Crystal & Space group & System & Method & Remark & Result \\
\hline
orthorhombic YNiGaGe$_{2}$ (yttrium nickel gallium germanide) & Cmmm & (001) surface plane, outermost layer NiGaGe, subsurface YGe & DFT-r2SCAN & - & E$_{vac}$ − E$_{F}$ 4.76 eV \\
cubic IrSbTe & P2$_{1}$3 & Br replacing Te (BrTe) & DD-RSH-CAM & further charges may be stable & trap level E$_{t}$ − E$_{v}$ (+1/0) 1.01 eV; trap depth E$_{c}$ − E$_{t}$ (+1/0) 0.03 eV \\
GdZnIn & P63/mmc & (10-10) surface, ending in ZnIn over 2 Gd & DFT-r2SCAN & - & E$_{vac}$ − E$_{F}$ 4.54 eV \\
GaAl2N3 & Cc & Mg on Al's site, site 4a at 0 0.25 0.5 & DFT-HSE06 & further charges may be stable & trap level E$_{t}$ − E$_{v}$ (0/-1) 0.74 eV; trap depth E$_{c}$ − E$_{t}$ (0/-1) 3.82 eV \\
2H-S$_{2}$W & - & O–Ta defect pair (OS–TaW) & DFT-HSE06 & - & defect magnetic moment μ in the q = -1 state 0 μ_B \\
spinel MgS$_{4}$Y$_{2}$ & - & Y self-interstitial (Y$_{\mathrm{i}}$) & r²SCAN with HSE06 band edges & further charges may be stable & no-phonon line energy for hole trapping by the defect in charge state +2 2.13 eV; Franck–Condon shift for hole capture at charge +2 0.29 eV; mean phonon energy ħω for hole capture at q = +2 35 meV; lower-bound Huang-Rhys factor for capture of a hole by the defect with charge +2 8.3; classical hole capture barrier (q = +2) 2.87 eV; peak emission energy E$_{em}$ for hole capture at charge +2 (if radiative) 1.84 eV \\
(001)-oriented tetragonal AlCo$_{2}$GaHf$_{2}$Ir$_{2}$ surface & P$\bar{4}$m2 & outermost layer half a plane of HfGa, subsurface CoIr & DFT-r2SCAN & - & E$_{surf}$ 2.73 J m-2 \\
triclinic Ca$_{2}$O$_{10}$Si$_{2}$SnTi & P$\bar{1}$ & Sb replacing Sn (SbSn) & r²SCAN with HSE06 band edges & - & full width at half maximum of the emission band at 300 K for hole capture at charge 0 0.71 eV \\
Nb4Fe2N & Fd-3m & (100) surface, ending in 4 Nb over Nb & DFT-r2SCAN & - & E$_{vac}$ − E$_{F}$ 3.86 eV \\
tetragonal CsRb$_{2}$CdH$_{5}$ (cesium rubidium cadmium hydride) & I4/mcm & Rb vacancy (VRb) & r²SCAN with HSE06 band edges & further charges may be stable & number of unpaired electrons (q = 0) 1; number of unpaired electrons (q = -1) 0.00 \\
Bi14Mo5O36 & C2 & O vacancy, site 4c at 0.12 0.78 0.02, in the growth that favours it most & r²SCAN with HSE06 band edges & further charges may be stable & formation energy at the VBM for charge state +2 -3.62 eV; formation energy at the VBM for charge state +1 -1.01 eV; formation energy at the VBM for charge state 0 2.14 eV \\
YbSe2 & P4/nmm & - & DFT-r2SCAN & - & distance between nearest selenium atoms 2.81 Å; Yb–Se nearest-neighbor distance 2.89 Å \\
diamond cubic Si & - & Al–Fe defect pair (Al$_{\mathrm{Si}}$–Fe$_{\mathrm{i}}$) & DFT-r2SCAN & at or just beyond a band edge in HSE06 & trap level E$_{t}$ − E$_{v}$ (0/-1) 0.63 eV \\
monoclinic Mn$_{2}$SSe$_{3}$ & Pm & - & r²SCAN+rVV10 & - & formation energy from the elements -0.71 eV per atom \\
niningerite (MgS) & - & (110) surface plane, outermost layer MgS, subsurface MgS, from the bulk band edges & DFT-r2SCAN & - & ionization potential 5.74 eV \\
monoclinic Sr$_{3}$WO$_{6}$ (strontium tungsten oxide) & P2$_{1}$/c & (10$\bar{1}$) surface plane, outermost layer O, subsurface O, O and Sr, from the bulk band edges & DFT-HSE06 & - & E$_{vac}$ − E$_{CBM}$ 2.13 eV \\
rutile (O$_{2}$Ti) & - & Al–Ga defect pair (AlTi–GaTi) & DFT-HSE06 & sensitive to the host's soft mode; the host may rearrange around Al_Ti–Ga_Ti(+1) & defect magnetic moment μ in the q = +1 state 1 μ_B \\
monoclinic NbO$_{2}$ (niobium oxide) & P2$_{1}$/c & (100) surface plane, outermost layer O, subsurface Nb & DFT-r2SCAN & - & isotropic surface stress f (tensile positive) 0.5 N/m \\
monoclinic N$_{6}$Zn & P2$_{1}$/c & C replacing N (CN), 4e site (0.41, 0.57, 0.82), in equilibrium with the decomposition products of the host & r²SCAN+rVV10 with HSE06 band edges & - & formation energy at the VBM for charge state +1 2.02 eV; formation energy at the VBM for charge state 0 1.09 eV; formation energy at the VBM for charge state -1 2.60 eV \\
(130)-oriented orthorhombic BaMgPSbSr surface & Cmc2$_{1}$ & outermost layer Sr, subsurface Mg & r²SCAN+rVV10 & - & calculated surface bandgap E$_{g}$ 0.92 eV \\
tetragonal B$_{4}$H$_{16}$LiY & P$\bar{4}$2m & - & r²SCAN+rVV10 & - & energy per unit area required to peel a layer from the bulk 7.7 meV Å⁻²; E$_{exf}$ per atom 13 meV per atom; interlayer binding energy for an energetically more favourable stacking 8.1 meV Å⁻²; monolayer ionization energy 8.41 eV \\
trigonal AgScSe$_{2}$ (silver scandium selenide) & P$\bar{3}$m1 & Ag vacancy (VAg) & DFT-HSE06 & - & trap level E$_{t}$ − E$_{v}$ (0/-1) 0.01 eV; trap depth E$_{c}$ − E$_{t}$ (0/-1) 1.51 eV \\
tetragonal MnIr$_{5}$Al$_{4}$ intermetallic & P4/mmm & (100) surface plane, outermost layer 5 Ir, subsurface MnAl$_{4}$ & DFT-r2SCAN & - & E$_{vac}$ − E$_{F}$ 4.74 eV \\
wurtzite AlSb & P63mc & Te on Sb's site, in the growth that favours it most & r²SCAN+rVV10 with HSE06 band edges & - & formation energy at the VBM for charge state +1 -0.28 eV; formation energy at the VBM for charge state -1 2.72 eV \\